[r2SCAN] Sr4PdCu3 (Pmm2): bare conduction-electron plasma energy E_p = 3.62 eV, minimum Drude plasma frequency over polarization directions = 2.52 eV, energy of the lowest-lying plasmon = 6.43 eV, localised surface plasmon Q factor (−ε_1/ε_2) for 633 nm light = 0.59, opaque-surface solar absorptance α_sol = 42 %, T_vis of a 10 nm film = 44 %
[r2SCAN] tetragonal Zr4N5 (I4/m): bare conduction-electron plasma energy E_p = 3.46 eV, minimum Drude plasma frequency over polarization directions = 3.31 eV, energy of the lowest-lying plasmon = 1.46 eV, width of the transparency window above the plasmon = 0.61 eV, opaque-surface solar absorptance α_sol = 64 %, T_vis of a 10 nm film = 65 %
[r2SCAN] tetragonal AgAu6Bi (P4/mmm): bare conduction-electron plasma energy E_p = 5.81 eV, minimum Drude plasma frequency over polarization directions = 5.59 eV, localised surface plasmon Q factor (−ε_1/ε_2) for 633 nm light = 1.0, opaque-surface solar absorptance α_sol = 28 %, T_vis of a 10 nm film = 27 %, spectral width of the hyperbolic regime = 0.00 eV
[r2SCAN] tetragonal CeGdAs (I4/mmm): bare conduction-electron plasma energy E_p = 3.07 eV, minimum Drude plasma frequency over polarization directions = 1.34 eV, energy of the lowest-lying plasmon = 13.53 eV, opaque-surface solar absorptance α_sol = 49 %, T_vis of a 10 nm film = 33 %, spectral width of the hyperbolic regime = 0.00 eV
[r2SCAN] tetragonal TaNi9Ga2 (P4/mmm): bare conduction-electron plasma energy E_p = 2.51 eV, minimum Drude plasma frequency over polarization directions = 2.23 eV, energy of the lowest-lying plasmon = 17.62 eV, localised surface plasmon Q factor (−ε_1/ε_2) for 633 nm light = 0.43, opaque-surface solar absorptance α_sol = 35 %, T_vis of a 10 nm film = 19 %
[r2SCAN] Sc6Ge2SeS3 (C2/m): bare conduction-electron plasma energy E_p = 3.80 eV, minimum Drude plasma frequency over polarization directions = 3.38 eV, energy of the lowest-lying plasmon = 18.05 eV, opaque-surface solar absorptance α_sol = 57 %, T_vis of a 10 nm film = 38 %, spectral width of the hyperbolic regime = 0.00 eV
[r2SCAN] orthorhombic ordered Ba0.5Ca0.5Si (Pmc21): bare conduction-electron plasma energy E_p = 1.76 eV, minimum Drude plasma frequency over polarization directions = 1.23 eV, energy of the lowest-lying plasmon = 11.43 eV, opaque-surface solar absorptance α_sol = 60 %, T_vis of a 10 nm film = 37 %, spectral width of the hyperbolic regime = 0.00 eV
[r2SCAN] hexagonal Ta2Zn3Ge (P63/mmc): bare conduction-electron plasma energy E_p = 3.47 eV, minimum Drude plasma frequency over polarization directions = 3.04 eV, energy of the lowest-lying plasmon = 17.47 eV, opaque-surface solar absorptance α_sol = 44 %, T_vis of a 10 nm film = 20 %, spectral width of the hyperbolic regime = 0.00 eV
[r2SCAN] Sc3Hf5N8 (R-3m): bare conduction-electron plasma energy E_p = 6.93 eV, minimum Drude plasma frequency over polarization directions = 6.83 eV, energy of the lowest-lying plasmon = 2.77 eV, width of the transparency window above the plasmon = 0.27 eV, localised surface plasmon Q factor (−ε_1/ε_2) for 633 nm light = 9.1, opaque-surface solar absorptance α_sol = 17 %
[r2SCAN] tetragonal Ta3Ru2Rh (P4/mmm): bare conduction-electron plasma energy E_p = 5.02 eV, minimum Drude plasma frequency over polarization directions = 3.06 eV, energy of the lowest-lying plasmon = 15.08 eV, opaque-surface solar absorptance α_sol = 39 %, T_vis of a 10 nm film = 16 %, spectral width of the hyperbolic regime = 0.04 eV
[r2SCAN] Sr2Pd4ZnSb3 (P-4m2): bare conduction-electron plasma energy E_p = 4.22 eV, minimum Drude plasma frequency over polarization directions = 3.25 eV, energy of the lowest-lying plasmon = 12.25 eV, localised surface plasmon Q factor (−ε_1/ε_2) for 633 nm light = 0.46, opaque-surface solar absorptance α_sol = 42 %, T_vis of a 10 nm film = 45 %
[r2SCAN] MgZrZn17 (R3m): bare conduction-electron plasma energy E_p = 3.87 eV, minimum Drude plasma frequency over polarization directions = 3.79 eV, energy of the lowest-lying plasmon = 12.67 eV, localised surface plasmon Q factor (−ε_1/ε_2) for 633 nm light = 0.02, opaque-surface solar absorptance α_sol = 32 %, T_vis of a 10 nm film = 11 %
[r2SCAN] monoclinic NiSiAsP2 (Cm): bare conduction-electron plasma energy E_p = 4.23 eV, minimum Drude plasma frequency over polarization directions = 3.82 eV, energy of the lowest-lying plasmon = 19.66 eV, opaque-surface solar absorptance α_sol = 54 %, T_vis of a 10 nm film = 27 %, spectral width of the hyperbolic regime = 0.00 eV
[r2SCAN] rhombohedral AgIn4SnS8 (R3m): bare conduction-electron plasma energy E_p = 2.04 eV, minimum Drude plasma frequency over polarization directions = 1.84 eV, energy of the lowest-lying plasmon = 16.08 eV, threshold photon energy ħω_ib for interband absorption = 0.50 eV, opaque-surface solar absorptance α_sol = 78 %, T_vis of a 10 nm film = 81 %
[r2SCAN] hexagonal Th7Rh3 (P63mc): bare conduction-electron plasma energy E_p = 2.11 eV, minimum Drude plasma frequency over polarization directions = 2.05 eV, energy of the lowest-lying plasmon = 12.72 eV, localised surface plasmon Q factor (−ε_1/ε_2) for 633 nm light = 0.67, opaque-surface solar absorptance α_sol = 29 %, T_vis of a 10 nm film = 20 %
[r2SCAN] rhombohedral BaCu4As2 (R-3m): bare conduction-electron plasma energy E_p = 2.90 eV, minimum Drude plasma frequency over polarization directions = 2.64 eV, energy of the lowest-lying plasmon = 12.84 eV, opaque-surface solar absorptance α_sol = 57 %, T_vis of a 10 nm film = 28 %, spectral width of the hyperbolic regime = 0.00 eV